Calculated properties

With SevenNet-l3i5 (machine-learned potential), we obtain for ordered SrHf0.5Zr0.5O3 (space group P4/mcc, tetragonal) a volume of 14.2 Å³/atom.

With PBE, we obtain for PbZnTe2 (space group R3m, rhombohedral) a volume of 37.9 Å³/atom.